Computed values

We ran PBEsol on O3 Sn1 Ti1 (P2_1/m, no. 11) and found that its long-wavelength index of refraction (isotropic average) is 2.485.

We ran PBEsol on Cu3 Nb1 Se3 Te1 (R3m, no. 160) and found that its long-wavelength index of refraction (isotropic average) is 2.938.